Simulation summary

a-InGaZnO4 (low density, 4.75 g/cc), nearest metal to an H on metal at interstitial H (charge -1) by r2SCAN ΔSCF (remark: not checked against measurements; a learned potential made the glass; some sites aren't minima in HSE06; some sites include a lasting rearrangement of the glass; most sites probably have a lower form) → 1-standard-deviation spread of the Ga 2p XPS chemical shift over the 15 sites at which that atom is gallium 0.20 eV, 1-standard-deviation spread of the In 3d XPS chemical shift over the 10 sites at which that atom is indium 0.33 eV